Computed values

r2SCAN meta-GGA run on a-InZnO (In:Zn = 2:1), In atom (bonded to 6 O; 2.58 Å from the defect) at interstitial H (charge -1; as a hydroxyl; nearest metals In at 2.4 Å, In at 2.6 Å, Zn at 2.7 Å, Zn at 2.7 Å and In at 2.8 Å) (remark: such values missed their lab check, which had only other elements; a learned potential made the glass; it may ionize in a larger cell; metals trap two of the electrons, and in HSE06 such forms are almost never as stable as charge +1) finished: ¹¹⁵In nuclear quadrupole coupling constant (C_Q) = 151 MHz, electric-field-gradient (EFG) asymmetry η = 0.51
LAK on r2SCAN geometries run on a-InGaO (In:Ga = 3:1), In atom (bonded to 6 O; 2.76 Å from the defect) at an O vacancy (charge +2; the missing O was bonded to 4 In; nearest metals In at 2.5 Å, In at 2.6 Å, In at 2.7 Å, In at 2.8 Å and Ga at 2.9 Å) (remark: such values missed their lab check, which had only other elements; a learned potential made the glass; the sign means little, as η is near 1) finished: ¹¹⁵In nuclear quadrupole coupling constant (C_Q) = 267 MHz
LAK on r2SCAN geometries run on a-InZnO (In:Zn = 5:1), In atom (bonded to 6 O; to 5 O without the defect; 3.95 Å from the defect) at an O vacancy with one H 4.1 Å away (charge +1; as H on metal; the missing O was bonded to 4 In; the metals nearest to the vacant site are In at 2.2 Å, In at 2.3 Å, In at 2.5 Å, In at 2.7 Å and Zn at 2.9 Å) (remark: such values missed their lab check, which had only other elements; a learned potential made the glass) finished: ¹¹⁵In nuclear quadrupole coupling constant (C_Q) = 249 MHz
LAK on r2SCAN geometries run on amorphous indium gallium zinc oxide with an atomic ratio of In:Ga:Zn = 2:1:3, In atom (bonded to 6 O; 3.71 Å from the defect) at an O vacancy holding two H (charge 0; as two H on metals; the missing O was bonded to 2 In and 2 Zn; nearest metals In at 2.2 Å, In at 2.2 Å, Zn at 2.4 Å, Zn at 3.1 Å and Zn at 3.1 Å) (remark: such values missed their lab check, which had only other elements; a learned potential made the glass; the sign means little, as η is near 1) finished: ¹¹⁵In nuclear quadrupole coupling constant (C_Q) = -228 MHz
r2SCAN meta-GGA run on amorphous indium gallium zinc oxide with an atomic ratio of In:Ga:Zn = 2:3:1, In atom (bonded to 5 O at 2.09 to 2.17 Å), no defects, quench #8 (remark: such values missed their lab check, which had only other elements; a learned potential made the glass) finished: ¹¹⁵In nuclear quadrupole coupling constant (C_Q) = 123 MHz, electric-field-gradient (EFG) asymmetry η = 0.67
HSE06 on r2SCAN geometries run on amorphous In2O3, In atom (neighbours O at 2.04, 2.09, 2.12 and 2.12 Å; nearest metal In at 3.10 Å; 3.42 Å from the defect) at interstitial H (charge +1; as a hydroxyl; nearest metals In at 2.6 Å, In at 2.6 Å, In at 2.6 Å, In at 2.7 Å and In at 2.8 Å) (remark: such values missed their lab check, which had only other elements; a learned potential made the glass) finished: ¹¹⁵In nuclear quadrupole coupling constant (C_Q) = 232 MHz, electric-field-gradient (EFG) asymmetry η = 0.24